pseudomorphic Hf on monolayer WS2 by DFT (PBEsol) (remark: the same calculation in r2SCAN+rVV10 missed its lab check on wetting) -> energy change per atom on transferring metal from its unstrained bulk to monolayer 1 (negative when it wets) 1.17 eV, ΔEf (ML 2) per atom vs. unstrained bulk metal -0.24 eV, ΔEf (ML 3) per atom vs. unstrained bulk metal 0.02 eV, Δγ for the first monolayer, bulk-metal reference 2.19 J m-2, adsorption energy per atom of the first monolayer, free-atom reference (positive = exothermic) 5.89 eV
Cu (Fm-3m), Zn-O pair (Zn on Cu's site and interstitial O), 108-site supercell, 3.16 Å apart, sharing 3 host neighbours, O beside 6 Cu by RPBE on rescaled r²SCAN geometries (remark: not checked against measurements) -> pair binding energy (positive when binding is favorable) 0.019 eV
gaseous SiCl(OH)2, name: chlorodihydroxosilicon by ωB97M-V//ωB97X-D3(BJ) (remark: not checked against measurements) -> VIE 8.48 eV, adiabatic ionisation energy 7.02 eV, VEA 1.13 eV, adiabatic electron affinity 2.16 eV, VDE (anion) 3.31 eV
aqueous-phase scission of the hafnium–oxygen bond in Hf(OH)₃-OHf(OH)₃ (a molecular model for HfO₂) by the HF₂⁻ ion, 2 additional explicit H₂O, etchant at 1 mol L⁻¹, path starting with binding of the new group at the metal center by PBE0-D3(BJ)/SMD//B3LYP-D4 (remark: this method missed its lab check; the change with temperature is unreliable; the metal has fewer neighbors than in many solids, so may react far more easily than its film; the metal may hold too few waters; ωB97M-V's barriers on metals are below measured ones; forms with a further bridge, which can be much lower, were left out) -> common logarithm of the transition-state theory (TST) rate per bond per second in 1 molar etchant at 80 °C 4.3
tetragonal (P42/nmc) HfO2 with uncompensated vacancies on 1.56% of the O sites, stress-free, Hf32O63 cell by r²SCAN+rVV10 (remark: not checked against measurements) -> smallest of the three pseudocubic lattice parameters 5.043 Å, intermediate axis length of the pseudocubic unit cell 5.044 Å, longest pseudocubic lattice parameter 5.171 Å
the aqueous cleavage of the Ga-N bond of Ga(OH)2(H2O)-NHGa(OH)2(H2O) (a cluster model of GaN) by HCl, 3 further explicit waters, etchant at 1 mol/L, its parts already together, a path on which the metal first binds the new group by ωB97M-V/SMD//B3LYP-D4 (remark: this method missed its lab check; no saddle was found, so a constrained structure stands in for it; includes the metal's uptake of water; the metal may hold too few waters; forms with a further bridge, which can be much lower, were left out) -> ΔG_TS1 relative to the sum of the isolated reactants (Ga–Cl bond making, T = 25 °C) -21.2 kJ mol⁻¹
Nb impurity at the (101̄1) symmetric tilt boundary with [12̄10] tilt axis in hexagonal close-packed Ru, one solute per 0.66 nm² of boundary area by r2SCAN meta-GGA (remark: not checked against measurements) -> segregation energy to the free surface, referenced to a substitutional solute in bulk Ru, without solute migration to another surface site after cleavage (negative favours segregation) -0.21 eV
Si–O bond cleavage in Si(OH)₃-OGa(OH)₂(H₂O) (gallium silicate cluster model) by H₃PO₄ in aqueous solution, 1 M etchant, 3 more waters treated explicitly, associative channel by ωB97M-V/C-PCM//B3LYP-D4 (remark: this method missed its lab check; the metal has fewer neighbors than in many solids, so may react far more easily than its film; the metal may hold too few waters; forms with a further bridge, which can be much lower, were left out) -> free energy of activation ΔG_act (25 °C, max. rise from reactants or any prior minimum) 73.2 kJ mol⁻¹, common logarithm of the transition-state theory (TST) rate per bond per second in 1 molar etchant at 25 °C 0.0
gas-phase reaction CoCl2(PMe3) → CoCl2 + PMe3 by a collision-limit estimate on ωB97M(2)//PBE0-D3(BJ) (remark: not checked against measurements; a ground state's spin is unsure) -> log10 k∞ (s⁻¹), upper bound, 200 °C 2.8, log10 k∞ (s⁻¹), upper bound, 300 °C 5.2, log10 k∞ (s⁻¹), upper bound, 400 °C 7.0
the gas-phase reaction Al(N(CH3)2)2(CH3O) → Al(N(CH3)2)(CH3O) + N(CH3)2 by a collision-limit estimate on r²SCAN-D4//PBE0-D3(BJ) with Lindemann falloff (remark: not checked against measurements) -> log10 of the upper limit to the rate constant in s⁻¹ at 300 °C in 100 Pa of N₂ -11.8
tetragonal polymorph of Hf₀.₅Zr₀.₅O₂ (P42/nmc) with 6.25% of its cation sites taken by Sc and 3.12% by W, relaxed lattice parameters and positions (zero stress), one Zr₁₅Hf₁₄Sc₂WO₆₄ SQS, no configurational averaging by r²SCAN+rVV10 (remark: not checked against measurements) -> theoretical VBM–CBM gap (counting any defect levels) 3.24 eV
amorphous InGaZnO4 (cooled at 3 K/ps), In atom (bonded to 6 O; 3.68 Å from the defect) at interstitial H (charge -1; as a hydroxyl; nearest metals Ga at 2.4 Å, Zn at 2.6 Å, Ga at 2.6 Å, In at 2.7 Å and In at 2.9 Å) by r2SCAN meta-GGA (remark: such values missed their lab check, which had only other elements; a learned potential made the glass; metals trap two of the electrons, and in HSE06 such forms are almost never as stable as charge +1; includes a lasting rearrangement of the glass) -> ¹¹⁵In quadrupole coupling C_Q (eQV_zz/h) -210 MHz, asymmetry ηQ of the quadrupole coupling tensor 0.39
surface reaction cyclo[CH₂CH₂CHCHCH](ads) → CpH(ads) + H(ads) on Co/Si-terminated CoSi₂(110) by r²SCAN+rVV10//rev-vdW-DF2 (remark: not checked against measurements) -> reaction energy relative to isolated adsorbed species, without coadsorbate interactions -0.24 eV
GeO₂ on (001) germanium (model 2), Ge atom (bonded to 1 H at 1.53 Å and 3 Ge at 2.40 to 2.43 Å; 2.3 Å into the Ge from the interface) in a stack by HSE06 hybrid DFT (remark: one small model of the interface) -> IAO atomic charge of germanium in the electronic ground state 0.01 e
the reaction 2 NH* → NH2* + N* on Hf/N-terminated HfN(100) by harmonic transition-state theory on optB88-vdW//rev-vdW-DF2 (remark: the same calculation in rev-vdW-DF2 missed its lab check on barriers; the program warned about an electronic state) -> log10 kb (s⁻¹ per site, unit coverages) at 300 °C 10.5
unsupported w-GaN(101̄0) film (P6_3mc, 6 cation layers), 2×1 slab model with a 33 Å² cross section, 5 H₂O added to each of its two faces by r²SCAN+rVV10 (remark: not checked against measurements) -> mean bond distance from surface N to its 4 nearest-neighbor cations 1.94 Å, average Bader charge of 4-fold coordinated surface N -1.62 e, mean bond distance from surface NH to its 3 neighbouring cations 1.94 Å, Bader group charge averaged over surface NH species with 3-fold cation coordination -1.03 e, average charge from Bader analysis for surface NH₃ not attached to any cation 0.05 e, mean bond distance from surface O to its 3 nearest-neighbor cations 1.90 Å
amorphous In-Ga-Zn oxide (In:Ga:Zn = 3:1:2), H atom (neighbours In at 1.96 Å (which has 5 O), In at 2.00 Å (5 O); nearest O at 2.73 and 2.89 Å) at an O vacancy holding one H (charge -1; as H on metal; the missing O was bonded to 3 In; nearest metals In at 1.5 Å, In at 2.2 Å, Ga at 2.5 Å, In at 2.7 Å and In at 3.5 Å) by LAK on r²SCAN geometries (remark: such values missed their lab check, which had only other elements; a learned potential made the glass; it may ionize in a larger cell; metals trap two of the electrons, and in HSE06 such forms are almost never as stable as charge +1; includes a lasting rearrangement of the glass) -> C_Q (e²qQ/h) of ²H 0.055 MHz, asymmetry ηQ of the quadrupole coupling tensor 0.12
amorphous Si₃₆F₈O₆₈ representing fluorosilicate glass (SiOF) with 7 at.% F, reaction Si-O + HCl → Si-Cl + H-O of one molecule with one Si-O bond, local geometry of one site selected for a low transition state: Si–O 1.62 Å, Si–O–Si 131°, 4 O nearest neighbours at the attacked Si, 2 Si at the leaving O by r²SCAN+rVV10 (remark: the glass is a bond-switching model) -> ΔE_ZPE (free gas + empty glass → pre-reactive complex) 0.05 eV, ZPE-corrected minus uncorrected reaction energy (both measured from the free gas and the empty glass) 0.14 eV
reaction MoO(Cp)* → MoO* + (Cp)* on Mo(110) by r²SCAN+rVV10//rev-vdW-DF2 (remark: this method puts whole depositions too far uphill) -> reaction energy relative to isolated adsorbed species, without coadsorbate interactions 0.33 eV
MgO, Al replacing Mg (Al_Mg), charge +1, atom: O with 1 Al at 1.97 Å and 5 Mg at 2.11 to 2.26 Å, 2.0 Å from the defect by r2SCAN meta-GGA -> QTAIM atomic charge of O in the ground state -1.68 e, Bader charge difference Δq of O (defective minus pristine crystal) -0.01 e
monoclinic O₂Zr, F at an interstitial site (Fᵢ), total magnetization (μB): 2 for q = +1, 1 for q = 0, metastable minimum for q = +1 by DD-r²SCAN + one-dimensional multiphonon theory with HSE06 coupling (remark: the same atoms are lower as another defect; the carrier changes its orbital on the way; the host also self-traps holes; from an extrapolated curve; near or past the s-wave limit, so it only shows fast capture; such values missed their lab check badly, and real capture can be far faster) -> direct multiphonon-emission cross section for valence-band hole capture at room temperature, q = 0 4.4e-14 cm²
the gas-phase dissociative electron attachment e⁻ + Nb(NtBu)Br2 → Nb(NtBu)Br⁻ + Br by B2GP-PLYP-D3(BJ)//ωB97X-D3(BJ) (remark: not checked against measurements) -> 0 K thermochemical threshold energy 3.07 eV
elementary step SiCl₃N(C(CH₃)(NCH₃))(CH₃)* → SiCl₃* + Me-amd* over Si-terminated RhSi(011) (structure type MnP, b < a < c setting), Me-amd: N,N'-dimethylacetamidinate by rev-vdW-DF2 (remark: this method missed its lab check; a lower, chelated state may have been missed; a lower path, on which other bonds change too, may exist; only an estimate, as no saddle converged) -> reaction barrier measured from the adsorbed reactant 1.45 eV
Si, B–N defect pair (B_Si–N_Si), charge -1, spin 1/2, about C3v symmetry, nucleus: Si with 4 Si at 2.36 Å, 5.59 Å from the atom with the most spin, mean of 3 alike by r²SCAN on HSE06 geometries (remark: sensitive to the k-mesh; the isotropic part lacks core polarization) -> A_iso(²⁹Si) -27.3 MHz, ²⁹Si dipolar hyperfine coupling T (A∥ = a_iso + 2T) -1.46 MHz
Ni₂Si (Pnma), jump of one matrix nickel atom into an adjacent vacant nickel site, migration path of length 2.54 Å and fractional vector [-0.5, 0, -0.09] within one Ni sublattice, Wyckoff position 4c, closest neighbor Si at 2.32 Å by r2SCAN meta-GGA (remark: not checked against measurements) -> activation barrier for the jump 1.40 eV
Au_4 cluster on the clean TiC(100) surface, no reaction with the surface by DFT (PBEsol) (remark: the same calculation in r2SCAN+rVV10 missed its lab check) -> energy of the heaped or upright form less the flat-lying form -0.43 eV
borophosphosilicate glass with three B and two P to 14 Si (modelled as Si28B6P4O75), reaction B-O + NH3 → B-NH2 + H-O of one molecule with one B-O bond, at one 1.36 Å bond picked for a low product, with the attacked B bonded to 3 O, and the leaving O to 1 B and 1 Si at an angle of 149° to the bond by PBE0-D3(BJ) on r²SCAN+rVV10 geometries (remark: the glass is a bond-switching model) -> theoretical Eg (Γ point, unreacted cell without the molecule) 7.81 eV, theoretical cell bandgap at the Γ point with the molecule adjacent, prior to reaction 7.58 eV, theoretical Eg(Γ) at the transition state 7.53 eV, theoretical Eg(Γ) of the product cell 7.62 eV
rhombohedral Sb₂Te₃ (R3̄m), I replacing Te (I_Te), 6c Wyckoff site, 3 Sb neighbors, mean distance 3.00 Å by r²SCAN+rVV10 with HSE06 band edges (remark: a further charge may be stable; this method missed its lab check) -> most positive stable charge 1 e, lowest thermodynamically stable charge state 0.00 e
amorphous In2O3, O vacancy (charge +1; the missing O was bonded to 3 In; nearest metals In at 2.0 Å, In at 2.1 Å, In at 2.5 Å, In at 3.4 Å and In at 3.7 Å) by r2SCAN meta-GGA (remark: not checked against measurements; a learned potential made the glass; this form is never the stable one in HSE06) -> RMS field spread σB of the whole In, Ga and H EPR hyperfine pattern about its center of gravity 227.4 mT, square root of the second central moment of the full EPR spectrum due to In, Ga and H hyperfine interactions without the nucleus contributing most 113.3 mT, participation ratio P of the spin distribution (~180-atom cell, whole cell = 1) 0.055
gas-phase reaction Si2H6 + NH3 → SiH2(SiH3)(NH2) + H2 by CCSD(T)//PBE0-D3(BJ) -> molar enthalpy of reaction, Δ_rH_m, at 298 K -26.3 kJ mol⁻¹
gaseous V(SH)2⁺, triplet, cation of: bis(sulfanyl)vanadium by ωB97X-D3(BJ) -> center–ligand internuclear distance R(V–S) 2.176 Å, θ(S–V–S) 114 degrees
CH₂C(CH₂)N(ads) on NiSi₂(111) with Si termination by optB88-vdW//rev-vdW-DF2 (remark: the same calculation in rev-vdW-DF2 missed its lab check) -> ΔE_form with CH₄, NH₃ and H₂ gases as the energy reference 2.70 eV